Calculated properties

Q: What does PBEsol ΔSCF on r2SCAN+rVV10 geometries give for a surface Hf atom (bonded to 6 O, and to O of the adsorbate; 1.6 Å below the adsorbate-free surface's top heavy atom; one of 3 alike) beside intact adsorbed Mo(CO)6 on hydroxylated monoclinic HfO2(-111), with 2.3 terminal OH and 2.3 bridging OH per nm² (coverage 0.76 per nm²) (remark: its lab check passed, but had no case like this; its calibration, in a metal, may not carry over; a bond of the surface opens; less sure for a transition metal in a compound)?
A: The core-level Hf 4f7/2 binding energy (from the vacuum level of the adsorbate-free surface, calibrated to one measured line) is 21.04 eV.